Calculated properties

Formula	Space group	Theory	Result
Al2MgBr8	C2/c	r2SCAN+rVV10	electron mass (at 12° from c) 0.31 m_e; electron mass (along b) 0.39 m_e; electron mass (at 12° from the normal to the bc plane) 0.51 m_e
Ca4PSe2Br	P2/m	r2SCAN+rVV10	electron mass (along b) 0.31 m_e; electron mass (along [101]) 0.32 m_e; electron mass (along [10−1]) 1.5 m_e